Task: estimate the rev-vdW-DF2 result for the Sb_Ni defect 0.1 Å beneath the Ni/Si-terminated (010) surface of NiSi (Sb relaxes to an off-site position, axes chosen so that b < a < c).
Answer: vertical position of Sb above the clean surface's outermost atoms 1.06 Å, Sb displacement from the ideal lattice site 1.41 Å, nearest-neighbor Sb–Ni distance 2.60 Å, nearest-neighbor Sb–Si distance 2.67 Å, net Bader charge of Sb 0.11 e and maximal displacement magnitude among host atoms 1.05 Å

Task: estimate the rev-vdW-DF2 result for Sb substituting for one Ru atom at a depth of 2.1 Å in Al/Ru-terminated RuAl(110).
Answer: vertical position of Sb above the clean surface's outermost atoms -1.96 Å, Sb displacement from the ideal lattice site 0.15 Å, nearest-neighbor Sb–Ru distance 2.67 Å, nearest-neighbor Sb–Al distance 2.75 Å, net Bader charge of Sb -0.33 e and maximal displacement magnitude among host atoms 0.49 Å